Task: estimate the HSE06 result for a (010)-oriented surface of orthorhombic RuIrCo4 (Amm2) (7.8 Å slab) (remark: doubtful: it includes the strain energy of another functional's geometry).
Answer: γ_surf 2.00 J m-2

Q: What does PBEsol+U+D3 give for the (11-20) surface of Sr2CuO2Br (R-3m) (8.0 Å film) (remark: doubtful: it includes the strain energy of another functional's geometry)?
A: The γ_surf is 0.91 J m-2.